Computed values

| formula | symmetry | system | theory | remark | surface energy [J/m2] |
|---|---|---|---|---|---|
| TiPo | P63/mmc | (10-10) surface, 9.7 Å film | DFT-r2SCAN | - | 0.48 |
| MnFe₂Ni₂(0001) slab | R3̄m | 8.0-Å-thick slab | PET-OMat-S (machine-learned potential) | - | 2.33 |
| Ni₈ZnSi₂(001) slab | Immm | 5.3-Å-thick slab | DFT-HSE06 | doubtful: it includes the strain energy of another functional's geometry | 1.66 |
| CeO | Fm-3m | (001) surface, 7.4 Å film | DFT (LDA) | doubtful: it includes the strain energy of another functional's geometry | 1.45 |
| Pd8Sn | I4/mmm | (110) surface, 17.6 Å film | DFT-PBEsol | - | 1.86 |
| Ni₂ZnAl₂(0001) slab | P3̄m1 | 9.7-Å-thick slab | DFT-HSE06 | doubtful: it includes the strain energy of another functional's geometry | 1.71 |
| Ga₅P₂Sb₃(100) slab | Imm2 | 8.3-Å-thick slab | HSEsol | doubtful: it includes the strain energy of another functional's geometry | 0.64 |
| AgAl | P4/nmm | (100) surface, 4.3 Å film | DFT-r2SCAN | - | 1.09 |
| Ta4ZnGaC2 | P-6m2 | (11-20) surface, 4.6 Å film | DFT-HSE06 | doubtful: it includes the strain energy of another functional's geometry | 2.77 |
| clinocervantite (antimony(III,V) oxide) | - | (001)-oriented surface, 6.5-Å-thick slab | PET-OMat-S (machine-learned potential) | - | 0.99 |
| RhPd₈(110) slab | I4/mmm | 17.4-Å-thick slab | r2SCAN+SOC | doubtful: it includes the strain energy of another functional's geometry | 1.72 |
| WTiSiC₃(112̄0) slab | P3m1 | 6.3-Å-thick slab | r2SCAN+SOC | doubtful: it includes the strain energy of another functional's geometry | 2.04 |
| Ti₃Nb₂(001) slab | I4/mmm | 7.3-Å-thick slab | WC | doubtful: it includes the strain energy of another functional's geometry | 1.85 |
| Ag₂Nb₃Se₆Te(010) slab | Amm2 | 10.2-Å-thick slab | DFT-PBEsol | - | 0.90 |
| TaVWSi₆(010) slab | Fmm2 | 15.8-Å-thick slab | r2SCAN+D3(BJ)-ATM | doubtful: it includes the strain energy of another functional's geometry | 2.45 |
| Ni3Sn-type La₃Al(0001) slab | - | 13.4-Å-thick slab | DFT-PBEsol | - | 0.91 |
| La₃Zn₂(101) slab | I4/mmm | 11.0-Å-thick slab | r2SCAN+rVV10 | - | 1.14 |
| RbCuFCl₂(100) slab | I4/mcm | 10.9-Å-thick slab | DFT-HSE06 | doubtful: it includes the strain energy of another functional's geometry | 0.16 |
| L12 AuCu₃(311) slab | Pm3̄m | 6.7-Å-thick slab | DFT-PBEsol | - | 1.71 |
| BaV₂CoO₈(112̄0) slab | P3̄ | 7.7-Å-thick slab | DFT-r2SCAN | doubtful: the cells may be in different spin or electronic states, so their differences needn't come from the stated change | 0.32 |
| Cd2ZnTe3 | C2 | (100) surface, 20.2 Å film | GAM | doubtful: it includes the strain energy of another functional's geometry | 0.18 |
| ZrCoBC(100) slab | P4/nmm | 6.7-Å-thick slab | DFT-r2SCAN | - | 3.03 |
| iridium monoboride(100) slab | P4/nmm | 12.8-Å-thick slab | r2SCAN+SOC | - | 2.43 |
| In₂SnTeO₈(010) slab | Cmmm | 3.5-Å-thick slab | MACE-MPA-0 (machine-learned potential) | - | 0.60 |
| Ba₂Pb(001) slab | Pnma | 15.9-Å-thick slab | DFT-PBEsol | - | 0.71 |
| NbMoPd₄(110) slab | Pmmm | 6.8-Å-thick slab | PET-MAD-S 1.6 (machine-learned potential) | - | 1.96 |
| cesium tetrahydroborate(001) slab | F4̄3m | 7.2-Å-thick slab | PET-OMAD-S (machine-learned potential) | - | 0.08 |
| Mg₂Zn₃S₅(100) slab | Imm2 | 7.7-Å-thick slab | LDA+U | doubtful: it includes the strain energy of another functional's geometry | 0.65 |
| PdZn₅(110) slab | Amm2 | 7.0-Å-thick slab | DFT-PBEsol | - | 0.88 |
| Sc₆Te₃SeS₂(010) slab | C2/m | 5.8-Å-thick slab | HSE12s | doubtful: it includes the strain energy of another functional's geometry | 0.92 |
| Mg₅Pt₆Al(001) slab | Immm | 6.2-Å-thick slab | r2SCAN+SOC | doubtful: it includes the strain energy of another functional's geometry | 1.53 |
| AuHgS | C2/m | (001) surface, 19.4 Å film | DFT-r2SCAN | - | 0.74 |